Computed values

With HSE, we obtain for Ga₄Ba₂TeSe₇ in Pm, No. 6 a mean Te–neighbor distance (2 nearest neighbors) of 2.612 Å and a mean Se–neighbor distance (2 nearest neighbors) of 2.430 Å.
With rVV10, we obtain for SbNTe in P2₁/c, No. 14 a mean Te–neighbor distance (2 nearest neighbors) of 2.881 Å.
With r²SCAN, we obtain for AlPOTeSe₂ in P1, No. 1 a mean Te–neighbor distance (2 nearest neighbors) of 2.532 Å.
Calculations on Sn₂Ge₂Te₃Se₅ in P1, No. 1 with GGA-PBEsol yield a mean Te–neighbor distance (2 nearest neighbors) of 2.681 Å.
Calculations on Ge₂TeS₂ in Cc, No. 9 with GGA-PBEsol yield a mean Te–neighbor distance (2 nearest neighbors) of 2.617 Å.
Calculations on Cu2B2STe3 in C2 with r²SCAN yield a mean Te–neighbor distance (2 nearest neighbors) of 2.305 Å.
With rVV10, we obtain for Ge₂Te₃Se in Cm, No. 8 a mean Te–neighbor distance (2 nearest neighbors) of 2.679 Å.
With r²SCAN, we obtain for Al₂Na₂PoTe₃ in Fmm2, No. 42 a mean Te–neighbor distance (2 nearest neighbors) of 2.648 Å.
Calculations on Ga₄Ba₂Te₅Se₃ in Pm, No. 6 with HSE yield a mean Te–neighbor distance (2 nearest neighbors) of 2.633 Å and a mean Se–neighbor distance (2 nearest neighbors) of 2.439 Å.
With HSE, we obtain for Al₂Ga₂Te₅Se in P1, No. 1 a mean Te–neighbor distance (2 nearest neighbors) of 2.638 Å.